DFT results

Formula	Symmetry	Case	Theory	Remark	Result
interstitial O near the interface of amorphous HfO2 on amorphous InGaZnO4	-	3.2 Å into the amorphous HfO2 from interface 2, bonded to 1 Hf + 1 O at charge +2, bonded to 1 Ga + 2 In + 1 Zn at charge -2	TASK	one site in one model; the glass itself may hold the carrier; the defect moves or rebonds away from this site; not converged with the cell's size; its depth differs with its charge; the same calculation in HSE06 missed its lab check	transition level above valence band of amorphous InGaZnO4 (0/-2) 0.79 eV
reaction CH3C* → CH3* + C* on Al/Cu-terminated η2-CuAl(001) (axes b < c < a)	-	-	r2SCAN+rVV10//rev-vdW-DF2	not checked against measurements	reaction energy (each species adsorbed separately) 0.41 eV
wurtzite GaN	P6<sub>3</sub>mc	F interstitial defect neighboring a Cd-for-Ga substitution, most favourable atomic arrangement for each defect charge	DFT-HSE06	not checked against measurements	lowest principal value of the elastic dipole (positive if it expands the crystal) (charge -1, Fermi level at the valence band top) 19.0 eV; middle principal value of the elastic dipole (positive if it expands the crystal) (charge -1, Fermi level at the valence band top) 19.5 eV; highest principal value of the elastic dipole (positive if it expands the crystal) (charge -1, Fermi level at the valence band top) 22.8 eV
Si<sub>3</sub>N<sub>4</sub>/Al<sub>0.25</sub>Ga<sub>0.75</sub>N (polar faces)	-	N atom (bonded to 2 H at 1.03 to 1.04 Å, 1 Si at 1.79 Å and 1 Ga at 1.99 Å; bonded to the added H; 1.2 Å into the amorphous Si3N4 from the interface at the metal face (0001) of Al0.25Ga0.75N) at interstitial H (charge +1; 1.8 Å into the amorphous Si3N4 from the interface at the metal face (0001) of Al0.25Ga0.75N) in a stack	DFT-HSE06	one small model of the interface; includes a wider rearrangement of the stack; a bond of the stack has broken	intrinsic-atomic-orbital (IAO) charge of N (ground state) -0.81 e
amorphous In-Ga-Zn oxide (In:Ga:Zn = 1:2:1)	-	Ga atom (bonded to 4 O; 3.71 Å from the defect) at interstitial H (charge -1; as a hydroxyl; nearest metals In at 2.5 Å, Zn at 2.6 Å, In at 2.7 Å, In at 2.7 Å and Zn at 2.8 Å)	LAK on r2SCAN geometries	such values missed their lab check; a learned potential made the glass; it may ionize in a larger cell; metals trap two of the electrons, and in HSE06 such forms are almost never as stable as charge +1; includes a lasting rearrangement of the glass	quadrupole coupling C_Q of ⁷¹Ga 21.5 MHz
cubic Y2O3	Ia-3	Zn on Y's site, on the Y site with 6 O neighbours at a mean 2.28 Å, net spin 3 μB at charge +2 and 2 μB at charge +1, in a metastable form at charge +2	DD-r2SCAN	the same atoms are lower as another defect; the host also self-traps holes; such values missed their lab check	vertical photoionization energy (hole release from charge +2) 2.15 eV
Mo segregated to the Ir(111)/Ru(0001) coherent interface	-	1 solute per 0.77 nm², 1:1 surface unit cell match, twist angle 0°, Ru strain 0.5% and 0.5%	DFT-PBEsol	the same calculation in r2SCAN missed its lab check; an idealized interface, with no sites tried inside the Ru; the conductor would break within itself first	Rice-Wang change in the work of separation per solute atom (negative if embrittling) (solute on the Ir fracture surface) -0.45 eV
reaction SiH<sub>2</sub>(SiH<sub>3</sub>)-SiH<sub>3</sub> + OH⁻ (Si-Si cleavage, aqueous, Si cluster model)	-	explicit solvation by 6 further H2O, 1 mol dm⁻³ etchant, by an associative mechanism	PBE0-D3(BJ)/SMD//B3LYP-D4	this method missed its lab check	Gibbs energy barrier at 25 °C (largest rise from the reactants or any minimum reached first) 59.4 kJ/mol; log10 of the Eyring rate per bond in s⁻¹ (25 °C, 1 mol/L of etchant) 2.4
amorphous In-Ga-Zn-O (In:Ga:Zn = 3:2:1)	-	O atom (neighbours Ga at 1.82 Å (which has 5 O), Zn at 1.91 Å (4 O), Zn at 1.93 Å (5 O)), non-defective cell, melt-quench realization 4, spectrum broadened by 1 eV, photon energies calibrated using the experimental ZnO peak	r2SCAN with half a core hole	not checked against measurements; a learned potential made the glass	peak cross-section of the O K-edge absorption (1st of 3 peaks) 1.26 Mb; peak cross-section of the O K-edge absorption (2nd of 3 peaks) 0.87 Mb; peak cross-section of the O K-edge absorption (3rd of 3 peaks) 0.45 Mb
NaCl	Fm-3m	[100] tensile deformation with full transverse and shear relaxation	DFT-r2SCAN	past the first instability in r2SCAN	strain energy (at 14.4% tensile strain) 43.9 meV/atom; strain energy (at 15% tensile strain) 46.6 meV/atom; strain energy (at 15.6% tensile strain) 49.3 meV/atom; strain energy (at 16.2% tensile strain) 52.0 meV/atom; strain energy (at 17.5% tensile strain) 57.4 meV/atom; strain energy (at 20% tensile strain) 68.0 meV/atom
amorphous Ga-Zn oxide (Ga:Zn = 1:5)	-	O atom (bonded to 1 Ga and 2 Zn; 3.93 Å from the defect) at interstitial H (charge +1; as a hydroxyl; nearest metals Zn at 2.4 Å, Zn at 2.5 Å, Zn at 2.6 Å, Zn at 2.6 Å and Ga at 2.8 Å)	DFT-r2SCAN	not checked against measurements; a learned potential made the glass; without the cell's charged background, about 0.2 eV higher per unit of positive charge; with the core hole its sign may differ	initial-state O 1s binding-energy shift (relative to its element's mean in the defect-free film) -0.26 eV; initial-state O 1s binding-energy shift (relative to the same atom without the defect) 0.13 eV
atomic H coadsorbed with acetylacetonate on Mo(110) (acac preadsorbed at 2.3 per nm²)	-	1.75 nm² cell, acac: acetylacetonate	rev-vdW-DF2	this method missed its lab check on clean surfaces; the layer has a lower arrangement that the search missed	formation energy (against H2(g)) -0.67 eV